DFT-PBEsol gives IrHf2Si2 (space group No. 71) (remark: without LO-TO splitting) a highest zone-center phonon of 472 cm-1.
MS0 predicts that the (11-20) surface of ordered MgSe0.25Te0.75 (space group No. 160) (11.2 Å thick) has an ionization potential of 6.05 eV.
PET-OMat-S (machine-learned potential) predicts that Nb5W3 (space group P4/mmm) has an elastic constant C44 of 29.39 GPa, a Poisson's ratio (Hill average) of 0.406, a longitudinal speed of sound in a polycrystal of 4.659 km/s, a transverse speed of sound in a polycrystal of 1.857 km/s and an elastic Debye temperature of 241.7 K.
r2SCAN+D3(BJ) gives Nb substituting for Zr (site 1 of 3) in VZrN2 (space group No. 156) (x_Nb = 16.7%) a density of states within about 0.4 eV of the Fermi level of 0.581 states/eV per atom.
DFT-HSE06 gives SnPdGd (space group No. 189) a density of states within about 0.4 eV of the Fermi level of 0.288 states/eV per atom, a spin polarisation near the Fermi level of -0.95 % and a largest spin moment on one atom of 7.132 μB.
DFT-r2SCAN predicts that Si substituting for B (site 2 of 2) in β-CuB4O7 (on 1 of 16 sublattice sites) has a calculated widest gap near the Fermi level of 3.970 eV and a calculated gap between filled and empty levels of 0.000 eV.
optPBE-vdW gives the (110) surface of ThCs2H2S4 (space group No. 2) (6.5 Å thick) an electron affinity of 2.54 eV.
DFT (LDA) predicts that O substituting for F in CsIF6 (space group R-3) (1 in 18) (remark: doubtful: it includes the strain energy of another functional's geometry) has a substitution energy of 3.24 eV.
MACE-MPA-0 (machine-learned potential) gives SiSO (space group No. 24) a shear modulus (Hill average) of 14.88 GPa, a Young's modulus (Hill average) of 38.94 GPa, a Poisson's ratio (Hill average) of 0.308, a longitudinal speed of sound in a polycrystal of 4.866 km/s, a transverse speed of sound in a polycrystal of 2.561 km/s and an elastic Debye temperature of 321.9 K.
HISS predicts that the (10-11) surface of Ca2BaP2 (space group No. 164) (10.8 Å thick) has a calculated band gap of 2.36 eV.
r2SCAN-L gives Zr6AuSn (space group Pm-3) a density of states within about 0.4 eV of the Fermi level of 0.875 states/eV per atom.
PET-OMat-S (machine-learned potential) gives Ta substituting for Mo (site 1 of 3) in VMo3S3Te5 (space group No. 1) (on 1 of 6 sublattice sites) (remark: doubtful: it includes the strain energy of another functional's geometry) a substitution energy of -0.59 eV.
PET-OMat-S+D3(BJ) (machine-learned potential) predicts that Bi substituting for Cd (site 1 of 3) in ordered Cd0.75Zn0.25Te (space group No. 6) (on 1 of 12 sublattice sites) has a substitution energy of 1.56 eV.
DFT-HSE06 gives the (10-11) surface of Ag2Pt3 (space group No. 166) (9.6 Å thick) a density of states within about 0.2 eV of the Fermi level of 0.622 states/eV per atom.
DFT-r2SCAN predicts that I substituting for Te in Sc7Te (space group Cmcm) (1 in 4) has a lattice constant a of 3.599 Å, a lattice constant b of 11.59 Å, a lattice constant c of 18.71 Å, a mean distance from the doped site to its 11 nearest neighbours of 3.166 Å and a change in volume per atom of 0.049 %.
DFT-r2SCAN predicts that SnTiS3Se (space group No. 44) has a formation energy of -0.92 eV/atom.
WC predicts that hcp Sn (space group No. 194) has a calculated band gap of 0.00 eV. Experimentally, Sn (α, Fd-3m) has a band gap of 0.0 eV (0 K).
vdW-DF-cx predicts that CaNi2Ga (space group P63/mmc) has a density of states within about 0.2 eV of the Fermi level of 0.621 states/eV per atom.
mBEEF predicts that the (10-10) surface of IrMg3Ca2 (space group No. 194) (5.1 Å thick) has a work function of 2.87 eV.
rev-vdW-DF2 predicts that the (101) surface of Nb5Ta4Hf (space group No. 123) (12.9 Å thick) has a density of states within about 0.2 eV of the Fermi level of 1.218 states/eV per atom.
r2SCAN+rVV10 predicts that Al substituting for Ge (next to 4 Ir and 5 Ni) in Ni3IrGe2 (space group No. 26) (on 1 of 8 sublattice sites) has a density of states within about 0.4 eV of the Fermi level of 0.454 states/eV per atom.
DFT-r2SCAN gives Ta8VMo3 (space group I4mm) a density of states within about 0.4 eV of the Fermi level of 1.051 states/eV per atom and an energy of mixing from Ta2Mo and Ta2V in the P4/mmm structure of 0.446 meV/atom.
MACE-MPA-0 (machine-learned potential) gives Na substituting for Sn in Cu2ZnSnSe4 (space group I-42m) (1 in 4) a substitution energy of 0.38 eV.
DFT-PBEsol gives Ni2PdCo2 (space group No. 139) a magnetic moment of 1.01 μB/atom.